Calculated properties

- GeSb2Se2Te2 [R3m, rhombohedral]: HSE calculated electronic band gap 0.4 eV
- ordered Mg0.25Zn0.75O [P3m1, trigonal], In_Zn center (site 2 of 3), 16.7% In: GGA-PBEsol unit-cell edge length a 3.281 Å, c lattice constant 10.63 Å, average distance from the dopant site to its 4 nearest neighbors 2.191 Å, volume change per atom 4.531 %
- VNiSi [F-43m], neutral V-on-Ni antisite, 24-atom cell: GGA-PBE (remark: doubtful) density of states N(E) averaged over approximately EF ± 0.4 eV 0.701 states/eV per atom, spin polarization near the Fermi level 41.01 %
- YLuO3 [P3m1, trigonal], (11-20)-oriented surface, 3.6 Å film: GGA-PBE E_surf 1.2 J/m²
- ordered Sn0.5Ge0.5C, V_Ge^{0} center in a sheet, 32-atom cell: GGA-PBEsol largest on-site spin moment 0.334 Bohr magnetons
- tetragonal WSi2 [I4/mmm], neutral O interstitial, 27-atom cell, Si-rich: r²SCAN (remark: doubtful: it includes the strain energy of another functional's geometry) formation enthalpy 1.8 eV
- MgTiO3, As_O center in a sheet, 1 in 18: WC (remark: doubtful) E_vac − E_VBM 4.0 eV
- Ta2Co [I4/mcm, tetragonal], (101)-oriented surface, 3.9 Å film: PET-MAD-S 1.6 (machine-learned potential) E_surf 2.9 J/m²